DFT results

Calculations on TlYS2 (R-3m, No. 166) with GLLB-SC yield a directionally averaged hole effective mass (harmonic mean) of 0.390 m_e. Calculations on GaB3N3P (Pmm2) with PBE+D3(BJ) (remark: doubtful) yield a directionally averaged hole effective mass (harmonic mean) of 0.633 m_e. Calculations on Si6GeC5 (P31m) (-3% uniaxial strain along [11-20]) with DFT-PBE yield a directionally averaged hole effective mass (harmonic mean) of 0.547 m_e, an energy difference ΔE with respect to the unstrained lattice of 13.15 meV atom⁻¹ and a uniaxial stress σ (positive in tension) of -11.56 GPa. Calculations on ordered AlP0.25As0.75 (Amm2, No. 38) with DFT (LDA) yield a directionally averaged hole effective mass (harmonic mean) of 0.249 m_e. With DFT-PBE, we obtain for CdZn2Te3 (P3m1, No. 156) a directionally averaged hole effective mass (harmonic mean) of 0.171 m_e, an isotropic shear modulus μ (Hill approximation) of 18.33 GPa, an E_Hill of 47.64 GPa, a C11 of 66.64 GPa and a C12 of 26.47 GPa. Calculations on ordered Cd0.5Zn0.5SnO2 (P4mm, No. 99) with PBE+D3(BJ) yield a directionally averaged hole effective mass (harmonic mean) of 0.676 m_e. With PBE+D3(BJ), we obtain for HfNI (R-3m) a directionally averaged hole effective mass (harmonic mean) of 0.537 m_e. With DFT-PBEsol, we obtain for ordered In0.25Ga0.25Al0.5Sb (Pm, No. 6) (-1.5% strain along the [001] axis, no transverse cell relaxation) (remark: doubtful: the gap is so narrow that the bands may be inverted) a directionally averaged hole effective mass (harmonic mean) of 0.132 m_e. Calculations on CuAlTi2O6 (R3, No. 146) (under biaxial strain of -1.5% in the (0001) plane) with DFT-r2SCAN (remark: doubtful: two programs disagree under PBEsol) yield a directionally averaged hole effective mass (harmonic mean) of 4.236 m_e. With DFT-PBE, we obtain for GeSi5 (P3m1, No. 156) (under biaxial strain of -1% in the (0001) plane) a directionally averaged hole effective mass (harmonic mean) of 0.225 m_e, an energy difference ΔE with respect to the unstrained lattice of 2.840 meV atom⁻¹ and an avg. in-plane stress (+ = tension) of -2.186 GPa. Calculations on ZrGe2O6 (C222) (on the lattice of TiGe2O6) with DFT-r2SCAN (remark: doubtful) yield a directionally averaged hole effective mass (harmonic mean) of 2.650 m_e. Calculations on ordered Ga0.6Al0.4P0.4As0.6 (Imm2, No. 44) with mBJ yield a directionally averaged hole effective mass (harmonic mean) of 0.271 m_e. With MS2, we obtain for CoAlO3 (R-3, No. 148) (at p = 3 GPa) (remark: doubtful) a directionally averaged hole effective mass (harmonic mean) of 3.820 m_e. With revTPSS, we obtain for ordered Mg2Sn0.5Si0.5O4 (P3m1, No. 156) (uniaxial strain ε = +0.5% along [0001]) a directionally averaged hole effective mass (harmonic mean) of 3.243 m_e, an energy difference ΔE with respect to the unstrained lattice of 0.192 meV atom⁻¹ and a uniaxial stress σ (positive in tension) of 1.328 GPa. Calculations on ordered Ge0.5Si0.5O2 (I-4, No. 82) (uniaxial strain ε = -2% along [100]) with DFT-PBE (remark: doubtful) yield a directionally averaged hole effective mass (harmonic mean) of 6.748 m_e. With DFT-r2SCAN, we obtain for YScN2 (P4/mmm, No. 123) a directionally averaged hole effective mass (harmonic mean) of 0.360 m_e. Calculations on LaYSc2O6 (P-3m1, No. 164) with DFT-r2SCAN yield a directionally averaged hole effective mass (harmonic mean) of 1.645 m_e. Calculations on LaYNb2O8 (C2, No. 5) ([100]–[010] shear strain: +6.75%) with DFT-PBE (remark: doubtful) yield a directionally averaged hole effective mass (harmonic mean) of 1.819 m_e. Calculations on CdZn3O4 (P-4m2) with DFT-r2SCAN yield a directionally averaged hole effective mass (harmonic mean) of 0.377 m_e. With rev-vdW-DF2, we obtain for ZrHf2N4 (R3m, No. 160) a directionally averaged hole effective mass (harmonic mean) of 0.632 m_e. Calculations on KSrHfBiO6 (F-43m, No. 216) (+1.5% biaxial strain in (111), no Poisson relaxation) with DFT-PBE (remark: doubtful) yield a directionally averaged hole effective mass (harmonic mean) of 1.424 m_e. Calculations on BiScAl2O6 (I-42m) (at 16 GPa) with DFT (LDA) yield a directionally averaged hole effective mass (harmonic mean) of 0.783 m_e. Calculations on SnSiO4 (P2) (-1.2% biaxial strain in the (100) plane) with vdW-DF-cx yield a directionally averaged hole effective mass (harmonic mean) of 5.284 m_e. With DFT-PBEsol, we obtain for ordered Ga0.75Al0.25P0.25As0.75 (Cm, No. 8) (under biaxial strain of +1.6% in the (010) plane) a directionally averaged hole effective mass (harmonic mean) of 0.127 m_e, an energy difference ΔE with respect to the unstrained lattice of 5.250 meV atom⁻¹ and an avg. in-plane stress (+ = tension) of 2.445 GPa. Calculations on tetragonal Ruddlesden-Popper Sr3Hf2O7 (I4/mmm) (+1.6% biaxial strain in the (001) plane) with PW91 yield a directionally averaged hole effective mass (harmonic mean) of 1.422 m_e. With optB88-vdW, we obtain for ordered Ga0.5Al0.5P (P3m1, No. 156) a directionally averaged hole effective mass (harmonic mean) of 0.306 m_e. Calculations on Cu2BiSbS4 (P21/m, No. 11) (uniaxial strain ε = -2.4% along [010]) with DFT-PBE yield a directionally averaged hole effective mass (harmonic mean) of 1.048 m_e, an energy difference ΔE with respect to the unstrained lattice of 3.023 meV atom⁻¹ and a uniaxial stress σ (positive in tension) of -1.768 GPa. Calculations on InGa3Al2N6 (R3, No. 146) with DFT (LDA) yield a directionally averaged hole effective mass (harmonic mean) of 0.503 m_e. Calculations on PbGeSi2O8 (P3m1) with DFT-r2SCAN yield a directionally averaged hole effective mass (harmonic mean) of 2.321 m_e. Calculations on nitratine (NaNO3) (R-3c) (+1.5% shear strain between [0001] and [11-20]) with DFT-PBEsol (remark: doubtful) yield a directionally averaged hole effective mass (harmonic mean) of 6.805 m_e. Calculations on ordered CdTe0.5Se0.5 (Cm, No. 8) (uniaxial strain ε = -3% along [010]) with DFT-PBE yield a directionally averaged hole effective mass (harmonic mean) of 0.125 m_e, an energy difference ΔE with respect to the unstrained lattice of 3.937 meV atom⁻¹ and a uniaxial stress σ (positive in tension) of -1.249 GPa. With DFT-PBEsol, we obtain for ordered GaP0.8As0.2 (R3m, No. 160) (uniaxial strain ε = +1.6% along [1-100]) a directionally averaged hole effective mass (harmonic mean) of 0.188 m_e, an energy difference ΔE with respect to the unstrained lattice of 2.153 meV atom⁻¹ and a uniaxial stress σ (positive in tension) of 2.095 GPa.